Computed values

Crystal; Space group; Case; Functional; Remark; Result
ordered Hf0.5Zr0.5O2; Pc; Co substitutional on Hf, polar o-phase, (001) planes stacked Hf/Zr/Hf/Zr, q = -2, spin state S = 3/2, local symmetry ~C1; HSE06; -; "spin population summed over all Co atoms 2.77 electrons; spin population summed over all Hf atoms 0.01 electrons; spin population summed over all O atoms 0.21 electrons; spin population summed over all Zr atoms 0.01 electrons"
sapphire (Al2O3); -; F–C defect pair (F_O–C_O), charge -3, atom: F with 2 Al at 1.78 to 1.89 Å and 2 O at 2.26 to 2.28 Å, part of the defect; r²SCAN ΔSCF; such values missed their lab check, which had only other elements; "ΔE_B(F 1s) relative to F_O (q = +1) -4.32 eV; initial-state F 1s binding-energy shift with respect to the F_O defect with charge +1 -4.14 eV; final-state contribution to the F 1s core-level shift relative to F on the O site in charge state +1 -0.18 eV"
bare Nb(110); -; ordered monolayer of the phosphonic acid C4H11O3P (R-PO(OH)2 → RPO3H* + ½ H2, R = butyl), 5.21 molecules per nm², 2 per cell; BEEF-vdW on rev-vdW-DF2 geometries; "this kind of calculation missed its lab check; such changes were mostly too negative"; WF shift vs. uncoated substrate -2.41 eV
beta-Ga2O3; C2/m; vanadium substitutional on Ga, Ga site in a shell of 6 O, mean radius 2.00 Å, charge states +1 and 0 with net moments of 1 μB and 2 μB respectively; HISS; "the host also self-traps holes; such values missed their lab check"; emission FWHM at 0 K for hole capture in charge state 0 0.60 eV
pristine GaN (10-10) facet; -; "C atom (bonded to O and W; one of 5 alike) of intact adsorbed W(CO)6, surface coverage 1.01 nm⁻²"; HSE06 ΔSCF on r²SCAN+rVV10 geometries; "its lab check passed, but had no case like this; at best metastable, as a reacted form is lower; less sure, as electrons probably drifted into a level that the hole pulls down"; C 1s BE (vs. E_vac of the adsorbate-free surface, one-point calibration to experiment) 292.37 eV
quartz (SiO2); P3_221; S–P defect pair (S_O–P_Si), charge 0, spin 1/2, about C1 symmetry, nucleus: S with 1 Si at 2.06 Å and 1 P at 2.23 Å, part of the defect, 2.23 Å from the atom with the most spin; DD-PBE0 on HSE06 geometries; this charge is never the stable one; "quadrupole coupling constant (QCC) eQV_zz/h for sulfur-33 24.8 MHz; Voronoi spin population of the atom 0.354 electrons"
a-In-Ga-O (cation ratio In:Ga = 2:1); -; In atom (bonded to 6 O at 2.11 to 2.31 Å), quenched sample no. 5, free of defects; HSE06 on r²SCAN geometries; "such values missed their lab check, which had only other elements; a learned potential made the glass"; C_Q(¹¹⁵In) 174 MHz
a-Ga-Zn-O (cation ratio Ga:Zn = 5:1); -; "O atom (of a hydroxyl; neighbours Ga at 1.82 Å (which has 4 O), Ga at 1.85 Å (4 O); H at 1.089 Å; 1.09 Å from the defect) at an O vacancy with two H 2.7 and 4.2 Å away (charge +2; as one H on metal and a hydroxyl; the missing O was bonded to 3 Ga; the metals nearest to the vacant site are Ga at 2.0 Å, Ga at 2.1 Å, Ga at 2.4 Å, Ga at 2.8 Å and Ga at 3.4 Å)"; LAK on r²SCAN geometries; "such values missed their lab check; a learned potential made the glass"; "¹⁷O QCC (C_Q) 5.72 MHz; quadrupole asymmetry parameter η 0.34"
pristine monoclinic HfO2(001); -; "F atom (in F4Mo; bonded to Mo; F-Mo 1.80 Å) of reacted MoF6 (split into F4Mo (on Hf and O) and 2 × F (on Hf)), surface coverage 0.95 nm⁻²"; r²SCAN ΔSCF on r²SCAN+rVV10 geometries; "not checked against measurements; the surface is metastable, as it has a lower form; other products may be lower"; initial-state contribution to the F 1s core-level shift relative to F bonded to Mo in gas-phase MoF6 0.12 eV
MoO2F2* dissociation to MoO2F* + F* on B/Mo(110) with 23.2 B atoms/nm²; -; surface cell area 1.12 nm²; optB88-vdW//rev-vdW-DF2; "the same calculation in rev-vdW-DF2 missed its lab check on clean surfaces' barriers; the barrier may be far too high, as the path may not begin at the reactant's lowest pose; the barrier may be far too high, as the top wasn't joined to the reactant; no saddle, as the path falls straight to the products"; "activation energy along the proposed path, from the adsorbed reactant 0.35 eV; highest energy on the proposed pathway, relative to the vapour-phase reactant -1.55 eV"
amorphous In-Ga-Zn-O (In:Ga:Zn = 4:1:1); -; "O atom (bonded to 3 In; 3.97 Å from the defect) at interstitial H (charge -1; as H on metal; nearest metals Ga at 1.6 Å, In at 2.0 Å, In at 3.1 Å, In at 3.3 Å and In at 3.4 Å)"; HSE06 on r²SCAN geometries; "such values missed their lab check; a learned potential made the glass; usually not the lowest form at this charge; includes a lasting rearrangement of the glass"; ¹⁷O QCC (C_Q) 4.84 MHz
amorphous In-Ga-Zn oxide (In:Ga:Zn = 3:1:1); -; "O atom (bonded to 4 In; 2.91 Å from the defect) at an O vacancy with one H 3.9 Å away (charge +1; as H on metal; the missing O was bonded to 1 In and 3 Zn; the metals nearest to the vacant site are Zn at 2.0 Å, Zn at 2.1 Å, Zn at 2.4 Å, In at 2.5 Å and In at 3.0 Å)"; HSE06 on r²SCAN geometries; "such values missed their lab check; a learned potential made the glass"; ¹⁷O QCC (C_Q) 3.52 MHz